DFT results

When the gas-phase dissociative electron attachment e⁻ + OsI → Os + I⁻ is calculated with B2GP-PLYP-D3(BJ)//ωB97X-D3(BJ) (remark: not checked against measurements; includes a large, rough spin-orbit shift), the 0 K thermochemical threshold energy is -0.50 eV.

When WCl2Br → WClBr + Cl (gas phase) is calculated with ωB97M-V//ωB97X-D3(BJ) (remark: not checked against measurements; a ground state's spin is unsure), the bond cleavage energy at 0 K is 4.45 eV.